1. a free-standing (101) film of 3 cation layers cut from tetragonal (P42/nmc) Hf0.5Zr0.5O2, indexed on a 3.6 × 3.6 × 5.2 Å cell, Hf and Zr in alternate planes, in-plane lattice relaxed, with areas as cut, bare: r2SCAN+rVV10 (remark: this method missed its lab check) interlayer relaxation between cation layers 1 and 2 relative to the bulk (numbered from the surface with the higher vacuum level) 8.5 %, interlayer relaxation between cation layers 2 and 3 relative to the bulk (numbered from the surface with the higher vacuum level) 8.7 %